formula  space group  functional  remark  N(E) within ~0.4 eV of EF [states/eV per atom]
Ga2NiRuZr8  P422  v2-sregTM  doubtful: the average over energy may be far from the value at the Fermi level itself, and can even change the other way  1.220